DFT results

Ti<sub>2</sub>ZnGa (P4/mmm, No. 123), neutral zinc vacancy defect (Vac<sub>Zn</sub>), 32-atom simulation cell
functional: r2SCAN
mean outward displacement of first-shell atoms from the defect site: -0.016 Å
greatest distance moved by any host atom: 0.055 Å

Rb2HgC4N4 (I41/amd), neutral C-on-N antisite, 44-atom cell
functional: HSE06
mean outward displacement of first-shell atoms from the defect site: 0.049 Å
greatest distance moved by any host atom: 0.321 Å

MnAu<sub>3</sub> (Fmmm, No. 69), neutral manganese-on-gold antisite (Mn<sub>Au</sub>) (site 1 of 3), 32-atom simulation cell
functional: PBEsol
mean outward displacement of first-shell atoms from the defect site: -0.037 Å
greatest distance moved by any host atom: 0.080 Å

Y<sub>2</sub>RhGa<sub>6</sub> (P-3, No. 147), neutral rhodium-on-yttrium antisite (Rh<sub>Y</sub>), 27-atom simulation cell
functional: r2SCAN
mean outward displacement of first-shell atoms from the defect site: -0.028 Å
greatest distance moved by any host atom: 0.291 Å

Ba<sub>2</sub>MnZn<sub>2</sub>As<sub>2</sub>O<sub>2</sub> (I4/mmm, No. 139), neutral zinc vacancy defect (Vac<sub>Zn</sub>), 36-atom simulation cell
functional: PBEsol
mean outward displacement of first-shell atoms from the defect site: 0.019 Å
greatest distance moved by any host atom: 0.160 Å

SnGe<sub>2</sub>Si<sub>7</sub> (P1, No. 1), neutral silicon vacancy defect (Vac<sub>Si</sub>) (site 2 of 7), 30-atom simulation cell
functional: r2SCAN
mean outward displacement of first-shell atoms from the defect site: -0.599 Å
greatest distance moved by any host atom: 2.331 Å

MgAgSn (I4/mmm, No. 139), neutral magnesium vacancy defect (Vac<sub>Mg</sub>), 30-atom simulation cell
functional: r2SCAN
mean outward displacement of first-shell atoms from the defect site: -0.085 Å
greatest distance moved by any host atom: 0.222 Å

Li2CrF6 (P42/mnm), neutral Li vacancy, 36-atom cell
functional: PBEsol
mean outward displacement of first-shell atoms from the defect site: 0.079 Å
greatest distance moved by any host atom: 0.139 Å

SrPb<sub>2</sub>Ti<sub>3</sub>O<sub>9</sub> (Pm, No. 6), neutral titanium vacancy defect (Vac<sub>Ti</sub>) (site 2 of 3), 30-atom simulation cell
functional: r2SCAN
mean outward displacement of first-shell atoms from the defect site: 0.265 Å
greatest distance moved by any host atom: 0.900 Å

Au<sub>5</sub>Ag<sub>2</sub>Cu (C2/m, No. 12), neutral gold vacancy defect (Vac<sub>Au</sub>) (next to 8 Au and 4 Cu), 32-atom simulation cell
functional: r2SCAN
mean outward displacement of first-shell atoms from the defect site: -0.065 Å
greatest distance moved by any host atom: 0.107 Å

Be<sub>2</sub>Ru (P6<sub>3</sub>/mmc, No. 194), neutral beryllium vacancy defect (Vac<sub>Be</sub>) (site 2 of 2), 36-atom simulation cell
functional: r2SCAN
mean outward displacement of first-shell atoms from the defect site: -0.033 Å
greatest distance moved by any host atom: 0.066 Å

CrFeCo2 (P4/mmm), neutral Co vacancy, 32-atom cell
functional: r2SCAN
remark: doubtful: the run may have ended in a false, metastable or unconverged electronic or spin state
mean outward displacement of first-shell atoms from the defect site: -0.038 Å
greatest distance moved by any host atom: 0.396 Å

Hf<sub>2</sub>Ti<sub>2</sub>C<sub>3</sub>N (R-3m, No. 166), neutral nitrogen vacancy defect (Vac<sub>N</sub>), 32-atom simulation cell
functional: r2SCAN
mean outward displacement of first-shell atoms from the defect site: 0.083 Å
greatest distance moved by any host atom: 0.087 Å

Fe<sub>2</sub>AlGe (P4/mmm, No. 123), neutral iron-on-aluminum antisite (Fe<sub>Al</sub>), 32-atom simulation cell
functional: PBEsol
mean outward displacement of first-shell atoms from the defect site: -0.036 Å
greatest distance moved by any host atom: 0.036 Å

MoNi<sub>9</sub>Ga<sub>2</sub> (P4/mmm, No. 123), neutral gallium-on-molybdenum antisite (Ga<sub>Mo</sub>), 48-atom simulation cell
functional: r2SCAN
mean outward displacement of first-shell atoms from the defect site: 0.004 Å
greatest distance moved by any host atom: 0.032 Å

ScMnCo<sub>2</sub>C (P2/m, No. 10), neutral scandium vacancy defect (Vac<sub>Sc</sub>), 30-atom simulation cell
functional: PBEsol
mean outward displacement of first-shell atoms from the defect site: -0.050 Å
greatest distance moved by any host atom: 0.212 Å

Nb<sub>3</sub>MoCo<sub>8</sub> (Cm, No. 8), neutral niobium-on-cobalt antisite (Nb<sub>Co</sub>) (site 6 of 6), 36-atom simulation cell
functional: PBEsol
mean outward displacement of first-shell atoms from the defect site: 0.074 Å
greatest distance moved by any host atom: 0.128 Å

Sc<sub>3</sub>HfAl<sub>8</sub> (Cm, No. 8), neutral scandium vacancy defect (Vac<sub>Sc</sub>) (next to 12 Al, 1 Hf and 3 Sc), 36-atom simulation cell
functional: r2SCAN
mean outward displacement of first-shell atoms from the defect site: 0.002 Å
greatest distance moved by any host atom: 0.140 Å

Fe<sub>5</sub>Co<sub>6</sub>Ge (Immm, No. 71), neutral iron vacancy defect (Vac<sub>Fe</sub>) (site 1 of 3), 24-atom simulation cell
functional: r2SCAN
mean outward displacement of first-shell atoms from the defect site: 0.024 Å
greatest distance moved by any host atom: 0.051 Å

Au<sub>6</sub>ZnGa (C2/m, No. 12), neutral gold vacancy defect (Vac<sub>Au</sub>) (next to 12 Au), 32-atom simulation cell
functional: PBEsol
mean outward displacement of first-shell atoms from the defect site: -0.053 Å
greatest distance moved by any host atom: 0.097 Å

NaLiPo (P4/nmm, No. 129), neutral sodium vacancy defect (Vac<sub>Na</sub>), 24-atom simulation cell
functional: r2SCAN
mean outward displacement of first-shell atoms from the defect site: -0.026 Å
greatest distance moved by any host atom: 0.096 Å

Tl<sub>2</sub>SeCl<sub>2</sub>Br<sub>4</sub> (I4/m, No. 87), neutral bromine-on-chlorine antisite (Br<sub>Cl</sub>), 36-atom simulation cell
functional: PBEsol
mean outward displacement of first-shell atoms from the defect site: 0.054 Å
greatest distance moved by any host atom: 0.054 Å

InCr<sub>3</sub>VTe<sub>8</sub> (R3m, No. 160), neutral chromium-on-tellurium antisite (Cr<sub>Te</sub>) (next to 3 Cr and 1 In), 26-atom simulation cell
functional: r2SCAN
mean outward displacement of first-shell atoms from the defect site: 0.128 Å
greatest distance moved by any host atom: 0.534 Å

Pd<sub>4</sub>NiCuSn<sub>2</sub> (Pmmm, No. 47), neutral palladium-on-tin antisite (Pd<sub>Sn</sub>), 32-atom simulation cell
functional: r2SCAN
mean outward displacement of first-shell atoms from the defect site: -0.007 Å
greatest distance moved by any host atom: 0.058 Å